DFT results

1. Ti3VS6Se2 (space group P3m1), on the lattice of W3VS6Se2: LDA D(E) averaged from about 0.4 eV below to about 0.4 eV above E$_{F}$ 0.533 states/eV per atom, spin polarization near the Fermi level -1.34 %, maximum atom-resolved spin moment 0.581 μ_B